Simulation summary

| Crystal | Case | Method | Remark | Energy barrier for the surface reaction from the adsorbed initial state [eV] | Reverse activation barrier from the separately adsorbed products [eV] | Transition-state level on the energy profile, with the gas-phase reactant as zero [eV] |
|---|---|---|---|---|---|---|
| reaction SiH2I2* → SiHI2* + H* on Si-terminated MnP-type RhSi(011) (axes b < a < c) precovered with 4.4 PF3 per nm² | 1.58 nm² surface supercell | r²SCAN+rVV10//rev-vdW-DF2 | the same calculation in rev-vdW-DF2 missed its lab check on clean surfaces' barriers | 0.63 | 1.06 | 0.20 |